r2SCAN meta-GGA gives MgBeZn4Te6 (space group No. 156) a formation energy per atom of -0.60 eV/atom.